ωB97M-V/SMD//B3LYP-D4 gives the second transition state in the aqueous cleavage of the Si-O bond of Si(OH)3-OH by F⁻ (6 further explicit waters, etchant at 1 mol/L, associative path; at this point: Si-O breaks and 2 H transfers) a WBI(Si–O_leaving) of 0.30, an IAO net charge q(Si) of the central atom of 1.92 e and a leaving O atom charge (IAO) of -0.78 e.

r2SCAN with semicore states gives an O atom (bonded to 1 Ga and 2 Zn at 1.78 to 1.95 Å) in amorphous gallium zinc oxide with an atomic Ga:Zn ratio of 1:1 (pristine, quenched model 4) (remark: such values missed their lab check; a learned potential made the glass) a C_Q(¹⁷O) of 5.11 MHz.

hybrid DFT (HSE06) gives nitrogen vacancy near the Si3N4/GaN(1-100) interface (GaN side of interface 2, depth 1.6 Å, 4 Ga first neighbours) (remark: one site in one model; a charge may be bound only by the small cell; this method missed its lab check) a defect effective U parameter centered on charge state -2 of 0.02 eV.

HSE06 ΔSCF predicts that a Si atom (bonded to 3 Si at 2.35 to 2.42 Å; 2.1 Å from the defect's centre; 8.8 Å into the Si from the interface) at a Si vacancy (charge -2; 8.6 Å into the Si from the interface) in a stack of Si(110) with an overlayer of SiO2 (remark: atoms' shifts narrowly missed their lab check; one small model of the interface; the frozen core made Si's shifts 12% too large in test molecules) has a ΔBE(Si 2p) vs. the interior mean of defect-free Si of -0.96 eV.

ωB97X-D3(BJ) predicts that the product complex of the gas-phase protolysis Ir(acac)(CO)2 + (CH3)3CNH2 → Ir((CH3)3CNH)(CO)2 + Hacac (singlet; Hacac: acetylacetone (enol), acac: acetylacetonate) has a ΔS with respect to the free reactants at 298 K and 1 bar of -161.8 J/(mol K), a bond length d_Ir–H of the additional bond between the two reacting species of 2.06 Å, a Mayer bond order of the extra iridium–hydrogen bond connecting the two reactant fragments of 0.40, a bond length d_C–N of the additional bond between the two reacting species of 3.84 Å, a Mayer bond order of the extra carbon–nitrogen bond connecting the two reactant fragments of 0.12 and a Hirshfeld group charge Q of the atoms originating from the first reactant of 0.08 e.

hybrid DFT (HSE06) predicts that a Sr(Hf)-V(O) pair in monoclinic HfO2 (charge -1, spin 1/2, on the O site with 3 Hf at a mean 2.08 Å, about C1 symmetry, nucleus: O with 4 Hf at 2.15 to 2.29 Å, 2.15 Å from the atom with the most spin) has an isotropic part of the ¹⁷O hyperfine tensor of -23.9 MHz, an anisotropic ¹⁷O hyperfine coupling constant b (A∥ = a + 2b) of -2.25 MHz, a CQ(¹⁷O) of -0.99 MHz, a ηQ of 0.44, a Voronoi spin population of the atom of 0.018 electrons and an atomic s spin population ρs (PAW sphere) of 0.003 electrons.

rev-vdW-DF2//r2SCAN+rVV10 predicts that the reaction HCl(g) → HCl(surface, split or whole) on rearranged form of bare monoclinic ZrO2(001), after adsorbing 8.4 HCl per nm² (1.07 nm² cell) (remark: not checked against measurements; a rebuilt layer, which a real surface needn't reach) has a coverage-averaged reaction energy, 0 → this coverage of -1.27 eV and a mean energy of reaction for raising the coverage from 5.6 per nm² to this value of -0.83 eV.

r2SCAN+rVV10//rev-vdW-DF2 gives MoCl4/CH3-covered tetragonal MoSi2(112) (Si-terminated, 6.5 CH3/nm²) (simulation cell of 1.24 nm² in the surface plane) (remark: the same calculation in rev-vdW-DF2 missed its lab check on clean surfaces; the surface itself rearranges; the layer rearranges into a higher form than its reference, and a lower one may exist; the layer has a lower arrangement that the search missed; may include a further rebuilding of the surface) an adsorption energy E_ads (negative = bound) of -0.68 eV.

r2SCAN+rVV10//rev-vdW-DF2 gives the elementary step RhF6* → RhF5* + F* on CO-covered Rh(111) with 7.9 preadsorbed CO per nm² (simulation cell of 1.01 nm² in the surface plane) (remark: the same calculation in rev-vdW-DF2 missed its lab check on clean surfaces' barriers; the energy of spin polarization is rev-vdW-DF2's; the slab's lower magnetic state isn't used) an activation energy from the adsorbed reactant of 0.66 eV.

DFT (r2SCAN) gives the Al(i) defect in alpha-Al2O3 (R-3c, rhombohedral) (defect charge -1, C1 point symmetry) (remark: the structure may be metastable in r2SCAN) an average distance between the defect Al atom and 3 neighboring O atoms of 1.901 Å and a net μ_spin of 0 μ_B.

r2SCAN with half a core hole predicts that an O atom (neighbours Zn at 2.01 Å (which has 4 O), Zn at 2.01 Å (4 O), In at 2.16 Å (5 O), In at 2.27 Å (6 O)) in amorphous indium zinc oxide with an atomic In:Zn ratio of 1:5 (quenched structure 1, no defects, broadening of 1 eV, energy axis shifted so the ZnO peak matches experiment) (remark: such values missed their lab check; a learned potential made the glass) has an onset energy of the oxygen K-edge NEXAFS spectrum at the 0.25 Mb level of 531.46 eV, an O K-edge absorption centroid position in the 528–548 eV window of 538.42 eV, an energy position of peak 1 of 2 in the O K-edge X-ray absorption near-edge structure of 533.8 eV and a position of the 2nd of 2 oxygen K-edge absorption peaks of 537.7 eV.

HSE06 on r2SCAN geometries predicts that an O atom (bonded to 3 In; 3.77 Å from the defect) at interstitial H (charge -1; as H on metal; nearest metals In at 1.8 Å, In at 1.8 Å, In at 3.2 Å, In at 3.5 Å and In at 3.6 Å) in amorphous indium zinc oxide with an atomic In:Zn ratio of 2:1 (remark: such values missed their lab check; a learned potential made the glass; usually not the lowest form at this charge; includes a lasting rearrangement of the glass) has a C_Q(¹⁷O) of 3.61 MHz.

DFT (r2SCAN) gives a N(O)-Sr(La) pair in hexagonal La2O3 (charge +3, at a 4-fold site of O, C1 but nearly Cs symmetry, atom: the defect's N, with 2 O, 1 Sr and 3 La as neighbours) an on-site force constant along the stiffest axis (all other atoms fixed) of 38.4 eV/Å², a self-force constant along the middle principal axis with the rest of the lattice frozen of 26.2 eV/Å² and a self-force constant along the softest principal axis with the rest of the lattice frozen of 2.79 eV/Å².

r2SCAN+rVV10 predicts that wurtzite-type AlN with lithium substituted on 12.5% and tantalum on 12.5% of the cation sites (zero pressure, single Al36Li6Ta6N48 SQS realization, uniform (no nucleation or domain walls) switching through the layered hexagonal structure) (remark: this method missed its lab check; real films switch at far lower fields) has a forward-switching intrinsic Ec, from the steepest gradient of the energy–polarization path of 11.5 MV/cm and a backward intrinsic coercive field (maximum-slope estimate from the switching path) of 19.4 MV/cm.

HSE06 ΔSCF on r2SCAN geometries predicts that an O atom (of a hydroxyl; neighbours In at 2.25 Å (which has 3 O), In at 2.27 Å (6 O), In at 2.34 Å (6 O); H at 0.986 Å; 0.99 Å from the defect) at interstitial H (charge -1; as a hydroxyl; nearest metals In at 2.3 Å, Zn at 2.5 Å, In at 2.5 Å, In at 2.7 Å and Zn at 3.0 Å) in amorphous oxide with a metal composition of In:Ga:Zn = 5:1:3 (remark: a learned potential made the glass; metals trap two of the electrons, and in HSE06 such forms are almost never as stable as charge +1; includes a lasting rearrangement of the glass; without the cell's charged background, about 0.2 eV higher per unit of positive charge) has an O 1s core-level shift (CLS) from the mean O binding energy in the pristine film of 1.08 eV.

r2SCAN ΔSCF on r2SCAN+rVV10 geometries predicts that a Ga atom (bonded to 3 C, and to As of the surface) of intact adsorbed GaEt3 on bare GaAs(110) (coverage 0.74 per nm²) (remark: its lab check passed, but had no case like this; its calibration, in a metal, may not carry over; at best metastable, as a reacted form is lower) has a Ga 2p3/2 binding energy (referenced to the vacuum level of the adsorbate-free surface, calibrated to one measured line) of 1120.85 eV.